DFT results

Crystal	Symmetry	Theory	Result	expt.
tetragonal Ni₄MgLa₂Si₃	P4̄m2	r²SCAN	stiffness matrix element C11 196 GPa; stiffness matrix element C12 53.3 GPa; stiffness matrix element C13 95.2 GPa; stiffness matrix element C33 156 GPa; stiffness matrix element C44 53.3 GPa; stiffness matrix element C66 30.1 GPa	-
monoclinic zirconium pyroarsenate	C2/c	r²SCAN	stiffness matrix element C11 162 GPa; stiffness matrix element C12 40.4 GPa; stiffness matrix element C13 66.9 GPa; stiffness matrix element C22 108 GPa; stiffness matrix element C23 61.9 GPa; stiffness matrix element C33 161 GPa	-
monoclinic SnB₂S₄	P2₁/c	r²SCAN	stiffness matrix element C46 -13.5 GPa	-
SrIn(PO4)2	C2/m	r²SCAN	stiffness matrix element C46 -4.4 GPa	-
hexagonal Al₃Cu₂Mg₉Si₇	P6̄	r²SCAN	stiffness matrix element C11 167 GPa; stiffness matrix element C12 40.5 GPa; stiffness matrix element C13 35.0 GPa; stiffness matrix element C33 144 GPa; stiffness matrix element C44 41.8 GPa	-
monoclinic Rh₄La₄O₁₁	Pm	r²SCAN	stiffness matrix element C46 -1.7 GPa	-
Cu₂Mg Laves phase	-	r²SCAN	stiffness matrix element C11 130 GPa; stiffness matrix element C12 91.3 GPa; stiffness matrix element C44 46.7 GPa	C11 = 123 GPa, C12 = 71.7 GPa, C44 = 42.3 GPa
tetragonal Sn₂AlNb₅	I4/mcm	r²SCAN	stiffness matrix element C11 303 GPa; stiffness matrix element C12 105 GPa; stiffness matrix element C13 94.4 GPa; stiffness matrix element C33 297 GPa; stiffness matrix element C44 62.6 GPa; stiffness matrix element C66 88.7 GPa	-
KSb2Se4	P-1	r2SCAN+rVV10	stiffness matrix element C45 -3.1 GPa; stiffness matrix element C46 5.1 GPa; stiffness matrix element C56 -1.8 GPa	-
monoclinic ZnNa₂O₂	P2₁/c	r²SCAN	stiffness matrix element C46 -7.2 GPa	-
tetragonal IrCoTi₂Y	I4mm	r²SCAN	stiffness matrix element C11 182 GPa; stiffness matrix element C12 126 GPa; stiffness matrix element C13 113 GPa; stiffness matrix element C33 203 GPa; stiffness matrix element C44 39.2 GPa; stiffness matrix element C66 69.1 GPa	-
triclinic MnYSrS₄	P1̄	r²SCAN	stiffness matrix element C44 32.9 GPa; stiffness matrix element C55 27.2 GPa; stiffness matrix element C66 18.8 GPa; stiffness matrix element C14 -5.1 GPa; stiffness matrix element C15 4.7 GPa; stiffness matrix element C16 -0.6 GPa	-
Li2CuW2O8	P-1	r²SCAN	stiffness matrix element C44 53.1 GPa; stiffness matrix element C55 69.6 GPa; stiffness matrix element C66 53.6 GPa; stiffness matrix element C14 5.7 GPa; stiffness matrix element C15 -56.1 GPa; stiffness matrix element C16 29.9 GPa	-
rhombohedral PdY₃O₆	R3̄	r²SCAN	stiffness matrix element C15 1.3 GPa	-
Li2SrNpF8	C2	r²SCAN	stiffness matrix element C11 91.0 GPa; stiffness matrix element C12 51.6 GPa; stiffness matrix element C13 48.4 GPa; stiffness matrix element C22 132 GPa; stiffness matrix element C23 57.6 GPa; stiffness matrix element C33 99.3 GPa	-
monoclinic Zn₄CuPd	C2/m	r²SCAN	stiffness matrix element C46 1.1 GPa	-